{"formula": "GaY₂Te", "sg": "Cmcm", "case": "temperature: 300, mass of: Ga, mass: 27.0", "xc": "Boltzmann equation in the hybrid HSE06, with Ga's mass set to 27", "remark": "without scattering by electrons; metallic, and in good metals electrons carry most of the heat; the lattice part leaves out scattering by electrons, so may be too high", "BTE-calculated LTC along the b axis at 300 K using the HSE06 hybrid functional with one element assigned a different mass [W/m·K]": 3.96, "κ_lat,c (300 K, BTE, HSE06, mass substitution on one element) [W/m·K]": 10.02}
{"formula": "Mo2O3", "sg": "R-3c", "case": "temperature: 300, mass of: O, mass: 40.0", "xc": "Boltzmann equation in the hybrid HSE06, with O's mass set to 40", "remark": "without scattering by electrons", "BTE-calculated LTC along the b axis at 300 K using the HSE06 hybrid functional with one element assigned a different mass [W/m·K]": 27.83, "κ_lat,c (300 K, BTE, HSE06, mass substitution on one element) [W/m·K]": 37.48}
{"formula": "Hf2InN", "sg": "P63/mmc", "case": "temperature: 300, mass of: N, mass: 56.0", "xc": "Boltzmann equation in the hybrid HSE06, with N's mass set to 56", "remark": "without scattering by electrons; metallic, and in good metals electrons carry most of the heat; the lattice part leaves out scattering by electrons, so may be too high", "BTE-calculated LTC along the b axis at 300 K using the HSE06 hybrid functional with one element assigned a different mass [W/m·K]": 18.51, "κ_lat,c (300 K, BTE, HSE06, mass substitution on one element) [W/m·K]": 9.12}
{"formula": "VCrMgO₄", "sg": "Imma", "case": "temperature: 300, grain: 50, mass of: O, mass: 64.0", "xc": "Boltzmann equation in the hybrid HSE06, with O's mass set to 64", "remark": "without scattering by spins", "BTE-calculated LTC along the b axis at 300 K using the HSE06 hybrid functional with one element assigned a different mass [W/m·K]": 19.10, "κ_lat,c (300 K, BTE, HSE06, mass substitution on one element) [W/m·K]": 18.70, "average lattice thermal conductivity at 300 K for a grain size of 50 nm (BTE, HSE06, atomic mass of one element changed) [W/m·K]": 7.84}
{"formula": "Cd2MnTe3", "sg": "P3m1", "case": "temperature: 300, mass of: Mn, mass: 112.4", "xc": "Boltzmann equation in the hybrid HSE06, with Mn's mass set to 112.4", "remark": "without scattering by spins", "BTE-calculated LTC along the b axis at 300 K using the HSE06 hybrid functional with one element assigned a different mass [W/m·K]": 6.30, "κ_lat,c (300 K, BTE, HSE06, mass substitution on one element) [W/m·K]": 5.98}